formula	space group	functional	result
AgCuHgSiS<sub>4</sub>	I-4	PET-MAD-S 1.6 (machine-learned potential)	elastic constant C44 28.96 GPa; Poisson's ratio (Hill average) 0.356; longitudinal speed of sound in a polycrystal 4.239 km/s; transverse speed of sound in a polycrystal 2.004 km/s; elastic Debye temperature 244.3 K
SrPt<sub>2</sub>Cu<sub>3</sub>	P6/mmm	r2SCAN	density of states within about 0.2 eV of the Fermi level 0.350 states/eV per atom; Drude plasma energy (mean over directions) 5.199 eV; Drude plasma energy (in the basal plane) 4.802 eV; Drude plasma energy (along c) 5.913 eV; resistivity times mean free path, ρλ (mean over directions) 14.04 10⁻¹⁶ Ω m²; resistivity times mean free path, ρλ (in the basal plane) 15.67 10⁻¹⁶ Ω m²